DFT results

According to HSE06-D3(BJ)//r2SCAN+rVV10, the reaction Ge2H6(g) → GeH3* + GeH3* (dissociative adsorption) at the two atoms of one dimer (bare Si and bare Si) on otherwise bromine-terminated Si(001) 2x1 surface (2.36 nm² surface cell) (remark: r2SCAN+rVV10 missed its lab check on barriers; a lower path may exist) has a surface reaction barrier from the adsorbed reactant, E_act of 0.55 eV, an apparent barrier referenced to separated reactants of -0.40 eV, a backward reaction barrier of 2.36 eV and an overall reaction barrier, maximum energy rise from any state to a subsequent state of 0.55 eV.
At the HSE06+rVV10 on r2SCAN+rVV10 geometries level, single Re atom on freestanding 1H-WS2 monolayer with one S vacancy in the top S layer (remark: the same calculation in r2SCAN+rVV10 missed its lab check) shows an energy relative to an adatom on the pristine sheet at its deepest site of -3.76 eV and a saddle-point energy for permeation through the sheet, relative to an adatom on the pristine sheet of 0.70 eV.
At the PBEsol level, P42/nmc Si:HfO2 (12.5% Si on the cation sublattice, dopants filling adjacent (100) cation planes in sequence, indexed in the polar-phase cell) (Hf28Si4O64 cell at its equilibrium lattice parameters) (remark: not checked against measurements; the tetragonal cell is distorted, and is tetragonal only on average) shows a calculated electronic band gap (counting any defect levels) of 4.34 eV.
At the transition-state theory on rev-vdW-DF2//r2SCAN+rVV10 level, the reaction O-H* + Ru(tmm)(CO)3 → O-Ru(CO)3(tmm·H)* (Ru(tmm)(CO)3 = tricarbonyl(trimethylenemethane)ruthenium) at a full inhibitor layer of acetylacetone (enol) (bound by Hacac + OH* → C5H7O2* + H2O; 3.6 per nm²), less one molecule per cell, on amorphous Al2O3 with 7.2 OH per nm² (1.11 nm² cell, gas at 10 Pa) (remark: not checked against measurements; an unconfirmed saddle; one patch of a glass that a learned potential made; the slab has a lower form; with estimated vibrations) shows an Arrhenius activation energy for reaction from the adsorbed state (250 °C) of 1.73 eV, a log10 of the rate constant from the adsorbed state in s⁻¹ at 250 °C of -4.7, a log10 of the backward rate constant (s⁻¹) at 250 °C of 4.6 and a log10 of the forward turnover frequency in s⁻¹ at 250 °C, neglecting the reverse reaction of -15.6.
At the harmonic transition-state theory on optB88-vdW//rev-vdW-DF2 level, the reaction AlH2F* → AlHF* + H* on Mo(110) (remark: the same calculation in rev-vdW-DF2 missed its lab check on barriers) shows a base-10 logarithm of the forward reaction rate constant in s⁻¹ at 200 °C of 12.6, a base-10 logarithm of the forward reaction rate constant in s⁻¹ at 300 °C of 12.6, a base-10 logarithm of the forward reaction rate constant in s⁻¹ at 400 °C of 12.6, a log10 kb (s⁻¹ per site, unit coverages) at 300 °C of 11.4 and a log₁₀ of the surface reaction probability per collision from the gas phase at 300 °C of 0.0.
At the rev-vdW-DF2 level, CHCOH* dissociation to CCOH* + H* at the (211) surface of rhodium (remark: not checked against measurements) shows an energy of reaction with all species adsorbed separately of -0.21 eV.
According to r2SCAN ΔSCF on r2SCAN+rVV10 geometries, a C atom (bonded to 3 H and Al) of intact adsorbed AlMe on (101) face of alpha-cristobalite SiO2 carrying 4.9 hydroxyls per square nanometre as single silanols (0.61 nm⁻² coverage) (remark: its lab check passed, but had no case like this) has a C 1s binding energy (referenced to the vacuum level of the adsorbate-free surface, calibrated to one measured line) of 288.36 eV.
At the PBEsol on r2SCAN geometries level, ruthenium diffusion via vacancies in W (tungsten) [Im-3m, No. 229] (substituting for W, as a complex with a vacant W site) (remark: not checked against measurements) shows a barrier to long-range 3D migration of 1.67 eV, an E_saddle,max (solute hops) − E_min (solute–vacancy pair) of 1.23 eV and an impurity–vacancy binding energy (positive if attractive) of 0.50 eV.
At the RPBE//rev-vdW-DF2 level, CH2CHCHO adsorbed on the Cu(111) surface (remark: the same calculation in rev-vdW-DF2 missed its lab check) shows an E_ads (negative if bound) of 0.40 eV and a formation energy relative to CH4(g), H2O(g) and H2(g) of 5.23 eV.
According to r2SCAN+rVV10//rev-vdW-DF2, BBB adsorbed on CoAl(110) exposing both Al and Co atoms (remark: the same calculation in rev-vdW-DF2 missed its lab check; the slab's lower magnetic state isn't used) has a formation energy ΔEf with respect to gaseous BH3 and H2 of -2.86 eV.
According to B3LYP-D4/C-PCM, the first transition state in the aqueous oxidation of the Ge-Ge bond of GeH(OH)2-GeH3 (a cluster model of germanium) by HO2⁻ (3 further explicit waters, etchant at 1 mol/L, multistep oxidation; at this point: Ge-O forms) has a Ge-Ge bond distance (bond to the leaving group) of 2.433 Å, a magnitude of the imaginary wavenumber of 49 cm^-1, a d(Ge–O) of the forming bond of 2.613 Å and a bond angle between the attacking and departing groups of 83 degrees.
At the RPBE level, GaAs [F-43m] (in shear on (001) along [110], other stresses relaxed) (remark: not checked against measurements) shows an engineering shear strain γm corresponding to the stress maximum of 28 %.